First-principles data

Q: What does PET-OMAD-S (machine-learned potential) give for the (110) surface plane of rock-salt SnSe (Fm-3m) (8.4 Å film)?
A: The specific surface energy is 0.3 J/m^2.